Calculated properties

| formula | case | method | remark | r(Mo-F) at the TS, bond formed [Å] | Mo–F distance at the saddle point, shorter of two bonds broken by the reaction [Å] | r‡(Mo-F), longer of two cleaved bonds [Å] | lower bound for the TS imaginary mode (magnitude) [cm⁻¹] |
|---|---|---|---|---|---|---|---|
| F-covered Mo(110) (8.0 F atoms per nm² on the terrace) | etch step *MoOF2 + *F → MoOF3(g) (the Mo is an adatom, and takes F from the terrace), surface unit cell of 1.12 nm² | r2SCAN+rVV10 | a structure isn't fully relaxed | 2.43 | 2.12 | 2.55 | 177 |